Within r2SCAN on r2SCAN+rVV10 geometries, a surface W atom (bonded to 10 W, and to Cl and Mo of the adsorbate; 0.1 Å above the adsorbate-free surface's top heavy atom; one of 2 alike) beside reacted MoCl5 (split into Cl2Mo (on W) and 3 × Cl (on W)) on bare W(110) surface (coverage 0.88 per nm²) (remark: other products may be lower) is found to have a W Bader charge (ground state) of 0.27 e and a final-state partial charge on W from Bader analysis, including the charge of the core hole of -0.34 e.